DFT-HSE06 run on Ba4Pu3MoO12 (space group Im-3m) finished: calculated bandgap energy = 1.46 eV